At the HSE level, Si on Al's site next to Si on Al's site in zinc-blende AlAs in F-43m shows a binding energy (positive if they attract) (Fermi level at the valence band's top) of -0.35 eV, a binding energy (positive if they attract) (Fermi level at mid-gap) of -0.35 eV, a binding energy (positive if they attract) (Fermi level at the conduction band's bottom) of 0.44 eV and a binding energy (positive if they attract) (between neutral defects) of 0.44 eV.